compound, symmetry, experiment, theory, remark, result
Mn2ZnS4, Fd-3m, -, DFT (r2SCAN), -, highest magnetic moment on any atom 3.83 Bohr magnetons; net magnetization 0.72 T; magnitude of the spin polarization at the Fermi level 100 %; E(lowest non-FM order) − E(FM) 7 meV per magnetic atom
TiMnSe4, P2/m, -, DFT (r2SCAN), the magnetic order is undecided, highest magnetic moment on any atom 3.26 Bohr magnetons; net magnetization 0.26 T; magnitude of the spin polarization at the Fermi level 77 %; E(lowest non-FM order) − E(FM) 2 meV per magnetic atom
Cr23C6-type Fe23B6, Fm-3m, saturation magnetisation = 1.696 T, DFT (r2SCAN), -, highest magnetic moment on any atom 3.08 Bohr magnetons; net magnetization 2.21 T; magnitude of the spin polarization at the Fermi level 40 %; E(lowest non-FM order) − E(FM) 51 meV per magnetic atom
IrLa3O7, Cmcm, -, DFT (r2SCAN), -, highest magnetic moment on any atom 0.82 Bohr magnetons; net magnetization 0.00 T; E(lowest non-FM order) − E(FM) -20 meV per magnetic atom
AlMnGeO5, Pnnm, -, r²SCAN+U, -, highest magnetic moment on any atom 3.30 Bohr magnetons; net magnetization 0.00 T; E(lowest non-FM order) − E(FM) -46 meV per magnetic atom
Nb3Co, Pm-3n, -, DFT (r2SCAN), the magnetic order is undecided, highest magnetic moment on any atom 1.35 Bohr magnetons; net magnetization 0.00 T; magnitude of the spin polarization at the Fermi level 0.00 %; E(lowest non-FM order) − E(FM) 0.0 meV per magnetic atom
Pd5Mn3, P4/mmm, "Pd5Mn3 (orthorhombic, Cmmm): ordered moment = 3.4 μB (powder, for Mn, other of two inequivalent Mn sites, neutron diffraction)", DFT (r2SCAN), -, highest magnetic moment on any atom 4.14 Bohr magnetons; net magnetization 0.42 T; magnitude of the spin polarization at the Fermi level 12 %; E(lowest non-FM order) − E(FM) -115 meV per magnetic atom
Ti3Bi2, P4/nmm, -, DFT (r2SCAN), -, highest magnetic moment on any atom 1.01 Bohr magnetons; net magnetization 0.00 T; magnitude of the spin polarization at the Fermi level 0.00 %; E(lowest non-FM order) − E(FM) -27 meV per magnetic atom
Ir2YO6, P-31m, -, DFT (r2SCAN), -, highest magnetic moment on any atom 0.63 Bohr magnetons; net magnetization 0.00 T; E(lowest non-FM order) − E(FM) -9 meV per magnetic atom
Bi3Ca6O, Cmc21, -, r²SCAN+rVV10, the magnetic order is undecided, highest magnetic moment on any atom 0.03 Bohr magnetons; net magnetization 0.02 T; magnitude of the spin polarization at the Fermi level 13 %
V5ScGe5, C2/m, -, DFT (r2SCAN), the magnetic order is undecided, highest magnetic moment on any atom 1.80 Bohr magnetons; net magnetization 0.06 T; magnitude of the spin polarization at the Fermi level 3 %
CoZn4O5, P3m1, -, r²SCAN+U, -, highest magnetic moment on any atom 2.46 Bohr magnetons; net magnetization 0.00 T; E(lowest non-FM order) − E(FM) -46 meV per magnetic atom